Computed values

| Crystal | Symmetry | Method | Remark | Result | lab value |
|---|---|---|---|---|---|
| Pb3ZrTi2O9 | P-3m1 | DFT-PBE | - | electron effective mass 0.69 m_0 | - |
| Fe3 Mn3 Ni2 | P4mm, #99 | DFT (LDA) | - | net magnetic moment μ 0.6 μ_B/atom | - |
| As1 Cu3 | Pm-3m, #221 | DFT-PBE | - | crystallographic density D_x 8.275 g cm⁻³; average nearest-neighbor distance 2.661 angstrom; a 3.763 angstrom; mean bond length between the As site and its 12 nearest neighbours 2.661 angstrom | As1 Cu3 (domeykite, I-43d): density 8.05 g/cm³ (294 K) |
| Ag1 Co1 Cu1 | P3m1, #156 | DFT-PBEsol | not the ground state | Drude plasma frequency for light polarized along c 6.577 eV; orientationally averaged ρλ figure of merit 7.216 10⁻¹⁶ Ω m²; product of resistivity and electron mean free path in the ab plane 6.800 10⁻¹⁶ Ω m²; ρ × λ parallel to the c axis 8.222 10⁻¹⁶ Ω m² | - |